## Se (Pmc21), at 1.5 GPa
SCAN results
density of states at the Fermi level: 0.463 states/eV per atom

## CuBiH4 (Cmmm), at 8 GPa
r2SCAN results
density of states at the Fermi level: 0.184 states/eV per atom